{"compound": "Ru occupying an Al site at the coincidence-site-lattice Σ5 (310)[001] symmetric tilt boundary in θ-CuAl₂", "system": "substituting for Al 2.4 Å from the boundary plane, one solute atom per 0.91 nm²", "method": "r2SCAN", "remark": "not checked against measurements", "E_seg relative to a substitutional site in bulk CuAl₂ (negative if bound) [eV]": -0.17}